First-principles data

crystal; space group; case; method; calculated bandgap energy [eV]
C₆H₄BrNO; P2₁/c; under an applied pressure of 4 GPa; HSE06+D3; 3.89